Calculated properties

formula  method  energy given off on taking up solid Al [eV per Al atom]  mass that the first step takes up as Al [%]
B27 SiTi  r²SCAN  0.09  56.8